Simulation summary

the gas-phase dissociative electron attachment e⁻ + CHBrI → CBrI + H⁻ / B2GP-PLYP-D3(BJ)//ωB97X-D3(BJ) (remark: not checked against measurements) / thermochemical threshold at 0 K: 3.30 eV
gaseous Rh(MeCp)(C2H4), name: (ethylene)(methylcyclopentadienyl)rhodium / ωB97M-V without VV10//ωB97X-D3(BJ) / permanent dipole moment (PDM): 1.00 D
molybdenum silicide Mo5Si3 [I4/mcm, No. 140], Cl_i / DFT-PBEsol (remark: not checked against measurements; a host atom left its site as it relaxed) / E_f − E_f,min for Cl sites, Mo-rich limit bounded by zero native defect formation energy: 3.49 eV / E_f − E_f,min for Cl sites, Si-rich limit bounded by zero native defect formation energy: 3.35 eV / ΔEf relative to the most stable Cl site (midpoint chemical potentials): 2.84 eV
nickel–strontium neutral-atom pair in isolation, energetically lowest electronic state obtained / scalar-relativistic r²SCAN / E(HOMO) at a distance of 0.6 Å: -2.90 eV / E(HOMO) at a distance of 0.7 Å: -3.32 eV / E(HOMO) at a distance of 0.8 Å: -3.49 eV / E(HOMO) at a distance of 0.9 Å: -3.55 eV / E(HOMO) at a distance of 1 Å: -3.52 eV / E(HOMO) at a distance of 1.1 Å: -3.46 eV
fluorinated monoclinic HfO2(-111), with 18.3 F per nm², etch step *HfF4 + *O + HF(g) + H2O(g) → *HfF4-F + *O-H + H2O(g) (HF splitting its H-F bond over HfF4 and O, with H2O as the proton's relay), at a site where one Hf atom starts bonded to O at 1.96, O at 1.98, O at 2.22, F at 2.01, F at 2.05, F at 2.14, F at 2.34 Å, 1.31 nm² cell / RPBE//r²SCAN+rVV10 (remark: not checked against measurements; a barrierless path may exist; a better way to the gas may need less; a higher saddle may lie on the way; a lower path may exist; no saddle was found; other bonds change too; the surface is metastable, as it has a lower form) / activation barrier from the start of the path: 2.11 eV
clean Cu(111), surface Cu atom (bonded to H and 9 Cu; level with the adsorbate-free surface's top heavy atom; one of 3 alike) beside reacted HBr (split into Br (on Cu) and H (on Cu)), coverage = 1.14/nm2 / RPBE ΔSCF on r²SCAN+rVV10 geometries (remark: other products may be lower) / Cu 2p3/2 binding energy (referenced to the Fermi level, calibrated to one measured line): 932.71 eV / XPS chemical shift of Cu 2p3/2 from the substrate component: -0.10 eV
substitutional Ti on one Al site 4.7 Å below the Al-terminated θ-CuAl2(001) surface / r²SCAN+rVV10 on rescaled rev-vdW-DF2 geometries (remark: the same calculation in rev-vdW-DF2 missed its lab check on pure metals) / ΔE_sub (Ti from Ti(s), Al to Al(s)): -0.41 eV
aqueous-phase rupture of the Si–O linkage by the HF2⁻ ion in tin silicate modeled as the cluster Si(OH)3-OSn(OH)3, extra explicit waters: 3, etchant: 1 M, mechanism: associative / B3LYP-D4/C-PCM (remark: this method missed its lab check; the metal has fewer neighbors than in many solids, so may react far more easily than its film; the metal may hold too few waters; forms with a further bridge, which can be much lower, were left out) / increase in Gibbs energy at 25 °C across the pair of points setting the barrier in ωB97M-V: 56.0 kJ/mol
monoclinic ZrO2 [P21/c], Ti on Zr's site, in its lowest form at each charge / DFT (r2SCAN) (remark: not checked against measurements) / (0/−) charge transition level above the VBM: 3.33 eV / pressure dependence of the (0/-1) level above EV, d(ET − EV)/dP: 23 meV/GPa / pressure dependence of the (0/-1) level depth below EC, d(EC − ET)/dP: -22 meV/GPa
methylated amorphous SiO2 (a model of SiOCH), with 2.8 Si-CH3 and 1.4 OH per nm², carrying the product of C-H* + RuO4 → C-(RuO4·H)*, reaction RuO2(OH)(μ-O)* + H2 → (RuO2(OH)(μ-O)·H2)* (with its H-H bond parted), at a gas pressure of 10 Pa, in a 1.45 nm² simulation cell / transition-state theory on HSE06-D3(BJ)//r²SCAN+rVV10 (remark: not checked against measurements; a higher saddle may lie on the way; a spin crossing wasn't calculated; one patch of a glass that a learned potential made; the path was followed in a higher electronic state; the slab may have a lower form; with estimated vibrations) / log10(r_net / s⁻¹) per site at 150 °C, competing reactions neglected: -13.4 / log10(r_net / s⁻¹) per site at 250 °C, competing reactions neglected: -10.4 / log10(r_net / s⁻¹) per site at 350 °C, competing reactions neglected: -8.3 / log10(r_net / s⁻¹) per site at 450 °C, competing reactions neglected: -6.8
the gas-phase dissociative electron attachment e⁻ + CdF2 → CdF + F⁻ / CCSD(T)//ωB97X-D3(BJ) (remark: not checked against measurements) / thermochemical threshold at 0 K: 1.09 eV
orthorhombic antipolar Hf0.25Zr0.75O2 (space group No. 61, Pbca) containing cerium on 6.25% of its cation sites, cell and ions relaxed to zero stress, single Zr23Hf7Ce2O64 SQS cell / DFT (LDA) (remark: not checked against measurements) / calculated bandgap energy (counting any defect levels): 2.31 eV